Computed values

Hf2TiSe6, two-dimensional crystal, +2% uniaxial strain along a shortest lattice vector
functional: r2SCAN
in-plane strain perpendicular to the loading direction: -0.388 %

CdNi2Br6, two-dimensional crystal, +1% uniaxial strain in its plane, at right angles to a shortest lattice vector
functional: PBEsol
in-plane strain perpendicular to the loading direction: -0.260 %

Hf2ZrS3Se3, two-dimensional crystal, +0.5% uniaxial strain along a shortest lattice vector
functional: PBEsol
in-plane strain perpendicular to the loading direction: -0.096 %

WMoSeS2Te, sheet, -0.8% uniaxial strain along a shortest lattice vector
functional: PBEsol
in-plane strain perpendicular to the loading direction: 0.152 %

WSeTe, sheet, +6% uniaxial strain along a shortest lattice vector
functional: PBE
in-plane strain perpendicular to the loading direction: -1.668 %

WSe2, two-dimensional crystal, +1.5% uniaxial strain in its plane, at right angles to a shortest lattice vector
functional: PBEsol
in-plane strain perpendicular to the loading direction: -0.348 %

SnGeSeTe, two-dimensional crystal, -0.8% uniaxial strain along a shortest lattice vector
functional: rev-vdW-DF2
in-plane strain perpendicular to the loading direction: 0.956 %

As4Se3S3, sheet, +1% uniaxial strain along a shortest lattice vector
functional: PBEsol
in-plane strain perpendicular to the loading direction: -0.232 %